Computed values

Task: estimate the dielectric-dependent range-separated hybrid r2SCAN result for 2% biaxially compressed free-standing ML 2H-WS2 containing one Cl_S defect (remark: such values missed their lab check).
Answer: (+/0) CTL above the VBM 1.82 eV, (+/0) CTL below the CBM 1.30 eV, vacuum-referenced (+1/0) charge transition level -4.54 eV, (0/-) CTL above the VBM 2.56 eV, (0/-) CTL below the CBM 0.56 eV and vacuum-referenced (0/-1) charge transition level -3.79 eV

Q: What does r2SCAN with semicore states give for an O atom (bonded to 2 In and 1 Ga at 1.81 to 2.16 Å) in amorphous mixed oxide of indium, gallium and zinc in the atomic proportions 10:1:1 (defect-free, melt-quenched sample 4) (remark: such values missed their lab check; a learned potential made the glass)?
A: The C_Q (e²qQ/h) of ¹⁷O is 4.12 MHz.

Q: What does RPBE give for migration of the Cr_Ir–Vac_Ir pair in Ir (path: the lowest for long-range travel) (remark: a rival form or path lies close; the same calculation in PBEsol missed its lab check)?
A: The lowest principal component of the activation elastic dipole tensor, transition state minus the orientation average of the ground state (positive if the crystal expands) is -0.2 eV, the intermediate principal value of the saddle-point elastic dipole tensor relative to the orientation-averaged ground state (positive = expansive) is 4.2 eV and the maximum eigenvalue of the elastic dipole difference P_saddle − ⟨P_gs⟩, with ⟨ ⟩ the average over orientations (positive = expansive) is 14.7 eV.

Q: What does HSE06 (relaxed in HSE06) give for oxygen vacancy in amorphous In–Ga–Zn–O (In:Ga:Zn = 1:3:2) (168-atom supercell, sample 1) (remark: a learned potential made the glass; not checked against measurements; corrected for the glass's own relaxation)?
A: The long-range migration enthalpy E_m from the ground-state site, q = +2 is 1.75 eV.

Q: What does PBEsol ΔSCF on r2SCAN+rVV10 geometries give for a surface Sn atom (bonded to 5 O, and to O of the adsorbate; 1.4 Å below the adsorbate-free surface's top heavy atom) beside the adsorbed product of the step MoO2Cl2 → MoO2Cl* + Cl* on bare rutile SnO2(110) (coverage 0.78 per nm²) (remark: its lab check passed, but had no case like this; the product may have lower forms)?
A: The tin 3d5/2 core-electron binding energy shift (ΔCEBE) from the same level in the substrate is 0.40 eV.

Q: What does scalar-relativistic MP2 give for the Cl + Ar system (two neutral atoms in free space) (lowest electronic state obtained, classical binary collision, repulsive part of the potential only, energy in the centre-of-mass frame) (remark: not checked against measurements)?
A: The transport cross-section σ_tr at E = 100 eV is 3.44 Å², the transport cross-section σ_tr at E = 300 eV is 1.99 Å² and the transport cross-section σ_tr at E = 1000 eV is 0.860 Å².

Task: estimate the r2SCAN+rVV10//rev-vdW-DF2 result for Al–CH3CH(CH2)CH3 bond cleavage in Al(CH3CH(CH2)CH3)* to give Al* + CH3CH(CH2)CH3* on the Al-terminated (110) surface of Al3Ta (remark: this method puts whole depositions too far uphill).
Answer: ΔE_rxn (species adsorbed separately) 0.07 eV

Q: What does PBEsol + Boltzmann transport with a constant mean free path give for LaRh (space group Cmcm) (r2SCAN structure, axes a < c < b) (remark: the same calculation in r2SCAN missed its lab check)?
A: The effective carrier density derived from the magnitude of the averaged Hall coefficient at 295 K is 1.54 ×10²² cm⁻³ and the carrier Hall mobility normalised to a mean free path of 1 nm at 295 K is 1.54 cm²/(V s).

Task: estimate the HSE result for an N dangling bond (backed by two Si) near the interface of nitrided SiO2 on Si(110) (0.3 Å into the amorphous SiO2 from interface 2, total charge +1, reaction: among the atoms of N-H + H on an anion, a step that breaks Si-Si, Si-H, Si-H and N-H and forms Si-N, Si-Si and H-H) (remark: one path at one site in one model; a more direct path may be much lower; not checked against measurements).
Answer: activation barrier in the forward direction 1.89 eV and reverse activation energy 1.55 eV

Q: What does r2SCAN+rVV10 give for SF4 on an otherwise clean Ru(0001) surface (coverage 0.99 per nm², reacted: split into SF3 (on Ru) and F (on Ru), 1 S-F bond opened) (remark: this method missed its lab check; other products may be lower)?
A: The energy change on reactive adsorption of the gas-phase molecule (negative if exothermic) is -2.24 eV.

Task: estimate the r²SCAN result for Al2O3 (space group R-3c) (corundum lattice, balanced biaxial tensile strain parallel to (0001), unconstrained out of plane) (remark: not checked against measurements; in r2SCAN an instability sets in before the peak).
Answer: ideal biaxial strength (first maximum of the true stress) 55.4 GPa, in-plane equibiaxial strain ΔL/L_0 at the stress peak 18 % and ideal strength normalized by the biaxial modulus 0.091

Task: estimate the ωB97M-V//ωB97X-D3(BJ) result for gaseous CH3CH2CH2CH2OCO (remark: not checked against measurements).
Answer: AEA 1.42 eV

Q: What does HSE06 on r2SCAN geometries give for a Ga atom (bonded to 4 O at 1.80 to 1.91 Å) in amorphous In-Ga-Zn oxide (In:Ga:Zn = 1:1:2) (defect-free, quenched sample 4) (remark: such values missed their lab check; a learned potential made the glass)?
A: The ⁷¹Ga quadrupolar coupling constant C_Q is 19.3 MHz.

Q: What does optB88-vdW//rev-vdW-DF2 give for CH2OH on the Si-terminated (110) surface of Mo3Si (remark: the same calculation in rev-vdW-DF2 missed its lab check)?
A: The formation energy relative to CH4(g), H2O(g) and H2(g) is 0.83 eV.

Q: What does PBE0-D3(BJ) give for gaseous SiF3(iPr-amd) (iPr-amd: N,N'-diisopropylacetamidinato)?
A: The r_min(Si–F), centre to ligand is 1.600 Å, the longest silicon-fluorine distance from centre to ligand is 1.622 Å, the r_min(Si–N), centre to ligand is 1.797 Å, the longest silicon-nitrogen distance from centre to ligand is 1.971 Å, the IAO atomic charge at the Si center is 1.89 e and the net Bader charge on the Si center is 3.29 e.

Q: What does r2SCAN+rVV10 give for the reaction Si-N + H2O → Si-OH + H-N of one molecule with one Si-N bond in hydrogenated amorphous silicon carbonitride (SiCN:H) with 21% H (modelled as Si46N32C26H28) (at one 1.79 Å bond picked as typical, with the attacked Si bonded to 3 N and 1 C, and the leaving N to 3 Si at angles of 116° and 120° to the bond) (remark: the glass is a bond-switching model; this glass's gap and easiest reactions may be those of defects; the attacked bond doesn't fully break)?
A: The ZPE correction to ΔE_rxn (relative to the separated gas molecule and glass) is 0.14 eV.